When a V_{Al}× center in AlN [I4/mmm] (under -2% of biaxial strain in the (001) plane, 32-atom cell, N-rich) is calculated with DFT-LDA (remark: doubtful: it includes the strain energy of another functional's geometry), the formation enthalpy is 4.77 eV.